Computed values

r2SCAN+rVV10 predicts that InMe3 adsorbed on GaN(0001), with H on three in four of the top Ga atoms (coverage 0.95 per nm², intact) (remark: the slab has an unscreened polarization field; at best metastable, as a reacted form is lower in r2SCAN+rVV10; a bond of the surface opens) has a shortest bond from adsorbate C to surface Ga of 2.14 Å, a shortest bond from adsorbate In to surface H of 1.84 Å, a largest change in In-C bond length on adsorption of 0.172 Å and a largest change in C-H bond length on adsorption of 0.011 Å.